Simulation summary

Crystal	Symmetry	Functional	Result
NH4I3	Pnma	r2SCAN+rVV10	theoretical band gap Eg 1.97 eV
Y2RhGa3 intermetallic	P63/mmc	r²SCAN	ε″ (interband, 0.5 eV) 38; ε″ (interband, 0.75 eV) 33; ε″ (interband, 1 eV) 37; ε″ (interband, 1.25 eV) 29; ε″ (interband, 1.5 eV) 19; ε″ (interband, 2 eV) 22
K3Hg(NO2)4(NO3)	Pnma	r²SCAN	VB1–VB2 splitting 0.00 eV
Ti6VMn2 intermetallic	C2/m	r²SCAN	magnetic moment per atom 0.00 Bohr magnetons per atom
CoCr4Te8	P-3m1	HSE	theoretical band gap Eg 0.00 eV
ScCo3Ga2 intermetallic	P6/mmm	r²SCAN	Sc 3d electron count per atom (filled states) 1.8; scandium 3d band centre (filled states only, Fermi level at zero) -2.15 eV; Co 3d electron count per atom (filled states) 7.8; cobalt 3d band centre (filled states only, Fermi level at zero) -2.42 eV; Ga 4s electron count per atom (filled states) 1.2; gallium 4s band centre (filled states only, Fermi level at zero) -7.34 eV
RaICl	Pnma	r2SCAN+rVV10	mean Bader effective charge QB of Ra 1.60 e; mean Bader effective charge QB of I -0.76 e; mean Bader effective charge QB of Cl -0.84 e
CaNi2Sn intermetallic	Pmma	r²SCAN	width of the hyperbolic frequency range 0.00 eV; mean interband ε″ (800–2500 nm) 38
K3Sc3HfS8	R-3m	r²SCAN	electric field gradient Vzz at K -2.60 ×10²¹ V/m²; EFG asymmetry parameter η at the K site 0.49; K quadrupolar coupling constant CQ (absolute value) 3.79 MHz; highest K NQR frequency 1.97 MHz; electric field gradient Vzz at Sc -0.45 ×10²¹ V/m²; EFG asymmetry parameter η at the Sc site 0.90
RbAgHgCl4 (rubidium silver mercury chloride)	P21/m	r2SCAN+rVV10	ΔHf -1.19 eV/atom
Sr2CuAu6Sn intermetallic	C2/m	r²SCAN	Cu 3d electron count per atom (filled states) 9.8; copper 3d band centre (filled states only, Fermi level at zero) -2.59 eV; Au 5d electron count per atom (filled states) 9.8; gold 5d band centre (filled states only, Fermi level at zero) -4.60 eV; Sn 5s electron count per atom (filled states) 1.6; tin 5s band centre (filled states only, Fermi level at zero) -7.65 eV
Ca3B2S6	C2/c	r²SCAN	closest B–S contact distance 1.81 Å; closest Ca–S contact distance 2.86 Å